First-principles data

Within DFT-r2SCAN, the Mössbauer signal from 119Sn nuclei in MgScSn4 [I4/mcm, No. 140] is found to have a Sn Mössbauer isomer shift with respect to CaSnO3 or SnO2 of 2.34 mm/s, a quadrupolar splitting for Sn of -0.96 mm/s, an EFG Vzz (Sn) of 11.6 ×10²¹ V/m² and a tin electric field gradient (EFG) asymmetry parameter of 0.12.
Within DFT-r2SCAN, the Mössbauer signal from 119Sn nuclei in CdCs2Sn [Cmcm, No. 63] is found to have a Sn Mössbauer isomer shift with respect to CaSnO3 or SnO2 of 2.08 mm/s, a quadrupolar splitting for Sn of 0.43 mm/s, an EFG Vzz (Sn) of -4.63 ×10²¹ V/m² and a tin electric field gradient (EFG) asymmetry parameter of 0.83.
Within DFT-r2SCAN, the Mössbauer signal from 119Sn nuclei in CaPtSn2 [Cmcm, No. 63] is found to have a Sn Mössbauer isomer shift with respect to CaSnO3 or SnO2 of 2.04 mm/s, a quadrupolar splitting for Sn of -1.04 mm/s, an EFG Vzz (Sn) of 12.0 ×10²¹ V/m² and a tin electric field gradient (EFG) asymmetry parameter of 0.53.
The Mössbauer signal from 119Sn nuclei in Se4SnTi [C2/m, No. 12] was studied in r2SCAN+rVV10, where its Sn Mössbauer isomer shift with respect to CaSnO3 or SnO2 equals 1.52 mm/s, its quadrupolar splitting for Sn equals -0.42 mm/s, its EFG Vzz (Sn) equals 4.99 ×10²¹ V/m² and its tin electric field gradient (EFG) asymmetry parameter equals 0.33.
The 119Sn Mössbauer spectrum of VSnSb [Fmmm] was studied in DFT-r2SCAN, where its Sn Mössbauer isomer shift with respect to CaSnO3 or SnO2 equals 2.20 mm/s, its quadrupolar splitting for Sn equals 1.15 mm/s, its EFG Vzz (Sn) equals -13.0 ×10²¹ V/m² and its tin electric field gradient (EFG) asymmetry parameter equals 0.65.
Within r2SCAN+rVV10, the 119Sn Mössbauer spectrum of In7SnBi2 [P-1] is found to have a Sn Mössbauer isomer shift with respect to CaSnO3 or SnO2 of 2.74 mm/s, a quadrupolar splitting for Sn of 0.53 mm/s, an EFG Vzz (Sn) of -5.90 ×10²¹ V/m² and a tin electric field gradient (EFG) asymmetry parameter of 0.74.
Within DFT-r2SCAN, the Mössbauer signal from 119Sn nuclei in FePt6Sn [P4/mmm, No. 123] is found to have a Sn Mössbauer isomer shift with respect to CaSnO3 or SnO2 of 1.42 mm/s, a quadrupolar splitting for Sn of -0.20 mm/s, an EFG Vzz (Sn) of 2.43 ×10²¹ V/m² and a tin electric field gradient (EFG) asymmetry parameter of 0.09.
The Mössbauer signal from 119Sn nuclei in Cu3Ga4La2Sn [P-4m2, No. 115] was studied in DFT-r2SCAN, where its Sn Mössbauer isomer shift with respect to CaSnO3 or SnO2 equals 1.76 mm/s, its quadrupolar splitting for Sn equals 0.77 mm/s, its EFG Vzz (Sn) equals -9.33 ×10²¹ V/m² and its tin electric field gradient (EFG) asymmetry parameter equals 0.00.